Within DD-PBE0 on HSE06 geometries, aluminum-site silicon adjacent to aluminum-site magnesium in θ-Al₂O₃ in #12 (charge -1, spin 1/2, on the Al site with 4 O at a mean 1.77 Å and the Al site with 6 O at a mean 1.93 Å, about C1 symmetry, nucleus: Si with 4 O at 1.68 to 1.77 Å, part of the defect and with the most spin) (remark: this charge is never the stable one; the isotropic part lacks core polarization) is found to have an isotropic part of the ²⁹Si hyperfine tensor of -668 MHz and an A_dip(²⁹Si) (A∥ = A_iso + 2A_dip) of -37.5 MHz.

Within HSE06, aluminum-site bismuth in rhombohedral LaAlO₃ in #167 is found to have a nearest-neighbor Bi-O distance (charge state +2) of 2.01 Å, a magnitude of the Bi displacement from its lattice site for defect charge +2 of 0.00 Å, a nearest-neighbor Bi-O distance (charge state 0) of 2.18 Å and a magnitude of the Bi displacement from its lattice site for defect charge 0 of 0.01 Å.

Within DD-RSH-CAM, lithium-site platinum in trigonal LiNbO₃ (remark: this charge state isn't settled) is found to have a nearest-neighbor Pt-O distance (charge state +1) of 2.02 Å, a magnitude of the Pt displacement from its lattice site for defect charge +1 of 0.24 Å, a nearest-neighbor Pt-O distance (charge state -1) of 1.98 Å, a magnitude of the Pt displacement from its lattice site for defect charge -1 of 0.88 Å, a nearest-neighbor Pt-O distance (charge state -2) of 1.98 Å and a magnitude of the Pt displacement from its lattice site for defect charge -2 of 0.88 Å.

An O atom (bonded to 3 Hf at 1.98 to 2.13 Å; 3.4 Å from the defect's centre; 4.3 Å into the monoclinic HfO2(001) from the electrode's outer plane) at Nb on Hf's site (2.2 Å into the monoclinic HfO2(001) from the electrode's outer plane) in a stack of monoclinic HfO₂(001) slab confined between the (001) faces of two Ti₃AlC electrodes was studied in r²SCAN (remark: one small model of the interface; the stack's own moments are left out), where its ground-state QTAIM charge of O equals -1.32 e and its core-hole-induced increase in on-site electron occupation for bands within about 1 eV of EF equals 0.00.